## Hf₂Au₃ (space group P4/nmm), (1 0 0) surface plane, 8.8 Å film
r2SCAN meta-GGA results
density of states within about 0.2 eV of the Fermi energy: 0.501 states/eV per atom

## Zn₃S₂Te (space group Imm2)
GLLB-SC results
calculated max. energy gap near EF: 1.942 eV
calculated energy gap between occupied and unoccupied states: 1.942 eV

## La3Pt3InGa2 (space group Amm2)
r2SCAN meta-GGA results
calculated band gap: 0.00 eV

## MgLaPdSi2 (space group I-4m2), neutral H interstitial, 25-atom cell, from the pure elements
DFT (PBEsol) results
remark: doubtful: a label or description may not fit the structure that was computed
formation energy: 0.19 eV

## Ga₅PAs₃Sb (space group R3m), (11-20) surface plane, 6.1 Å film
WC results
VBM depth below vacuum: 5.00 eV

## ZnSbTe₂Cl (space group C2/m)
r2SCAN meta-GGA results
remark: doubtful
hole eff. mass (directional harmonic avg.): 0.282 mₑ

## LaY₄As₅ (space group C2/m)
MACE-MPA-0 (machine-learned potential) results
lowest zone-centre optic mode frequency (negative when imaginary): 82.11 cm^-1

## V₄Ru₄Ni₅ (space group I4/m), (1 0 0) surface plane, 9.2 Å film
HISS results
remark: doubtful: it includes the strain energy of another functional's geometry
surface formation energy: 3.09 J m⁻²

## Zr4InN3 (space group P63/mmc), C substituting for N (site 2 of 2), 1 in 18
SevenNet-0 (machine-learned potential) results
energy of substitution: 1.15 eV

## BaAuIn2Ge (space group I4mm), neutral In vacancy, 25-atom cell, from the pure elements
PET-OMat-S (machine-learned potential) results
formation energy: 0.91 eV

## MnPt₃Sb₈ (space group R-3)
DFT (PBEsol) results
remark: not the ground state
lattice constant a: 9.143 Å
lattice parameter c: 11.13 Å

## Hf₃ZrTi₄Mn₄Ru₄ (space group P-43m)
DFT (PBEsol) results
mixing energy relative to ZrTiMnRu and HfTiMnRu in the F-43m structure: 0.209 meV atom⁻¹
shear modulus (VRH average): 84.30 GPa
polycrystalline Young's modulus (Hill): 221.5 GPa
highest Γ-point phonon frequency of the simulation cell: 283.3 cm^-1
Poisson's ratio (Voigt–Reuss–Hill average): 0.314
vL (polycrystal): 5.530 km s⁻¹

## ZrTe2 (space group P63mc), Y substituting for Zr, 25% Y
DFT-LDA results
density of states within about 0.4 eV of the Fermi energy: 0.400 states/eV per atom

## γ-Ti₃O₅, Ti-site Cr (site 2 of 2), 1 in 12
DFT (PBEsol) results
density of states within about 0.4 eV of the Fermi energy: 0.640 states/eV per atom
spin polarisation in the vicinity of the Fermi level: -1.91 %
cell spin magnetic moment: 2.461 μB
max. atomic spin moment ms: 2.281 μB

## Ca20PbSb11 (space group Amm2)
DFT-LDA results
density of states within about 0.4 eV of the Fermi energy: 0.324 states/eV per atom

## Mg₇Sc (space group I4/mmm), neutral antisite Mg on the Sc sublattice, 72-atom cell
TASK results
density of states within about 0.4 eV of the Fermi energy: 0.441 states/eV per atom